DFT results

Crystal & Case & Functional & Remark & d$_{min}$(Ir–C) [Å] & d$_{max}$(Ir–C) [Å] & Smallest r(Ir–Cu) to a substrate atom [Å] & Maximum Ir–Cu bond distance to the substrate [Å] & Vertical position with respect to the top non-H surface atom prior to adsorption [Å] \\
\hline
pristine Cu(111) & Ir atom (bonded to 5 C, and to 4 Cu of the surface) of intact adsorbed (1,3-cyclohexadiene)(methylcyclopentadienyl)iridium, adsorption density 0.67 nm⁻² & r2SCAN+rVV10 & partly dissociated, with a bond stretched by over 18% & 2.15 & 2.20 & 2.45 & 2.92 & 2.0 \\